{"formula": "Zr2Se2S", "sg": "Immm", "xc": "r²SCAN", "average Bader volume per Zr atom [Å³]": 13.8, "average Bader volume per Se atom [Å³]": 28.9, "average Bader volume per S atom [Å³]": 25.4}
{"formula": "C5H9NO6P2S", "sg": "P-1", "xc": "r2SCAN+rVV10", "average Bader volume per C atom [Å³]": 9.7, "average Bader volume per H atom [Å³]": 3.5, "average Bader volume per P atom [Å³]": 3.5, "average Bader volume per O atom [Å³]": 17.3, "average Bader volume per N atom [Å³]": 12.9, "average Bader volume per S atom [Å³]": 23.1}
{"formula": "UTh4O10", "sg": "R-3m", "xc": "r2SCAN+U", "average Bader volume per Th atom [Å³]": 17.1, "average Bader volume per U atom [Å³]": 16.4, "average Bader volume per O atom [Å³]": 13.2}
{"formula": "Mg4Ba2Ge3Si", "sg": "P-4m2", "xc": "r²SCAN", "average Bader volume per Ba atom [Å³]": 28.0, "average Bader volume per Mg atom [Å³]": 7.5, "average Bader volume per Ge atom [Å³]": 41.8, "average Bader volume per Si atom [Å³]": 34.7}
{"formula": "CoTb2Ge2", "sg": "C2/m", "xc": "r²SCAN", "average Bader volume per Tb atom [Å³]": 17.9, "average Bader volume per Co atom [Å³]": 16.8, "average Bader volume per Ge atom [Å³]": 23.6}
{"formula": "Zn2NiV3O8", "sg": "C2", "xc": "r2SCAN+U", "average Bader volume per Zn atom [Å³]": 10.6, "average Bader volume per Ni atom [Å³]": 8.6, "average Bader volume per V atom [Å³]": 7.4, "average Bader volume per O atom [Å³]": 11.8}
{"formula": "Pd4Pt4Zn", "sg": "I4/mmm", "xc": "r²SCAN", "average Bader volume per Pd atom [Å³]": 14.5, "average Bader volume per Pt atom [Å³]": 16.5, "average Bader volume per Zn atom [Å³]": 10.0}
{"formula": "C6H9ClN2", "sg": "P-1", "xc": "r2SCAN+rVV10", "average Bader volume per C atom [Å³]": 9.4, "average Bader volume per H atom [Å³]": 6.3, "average Bader volume per N atom [Å³]": 11.7, "average Bader volume per Cl atom [Å³]": 30.7}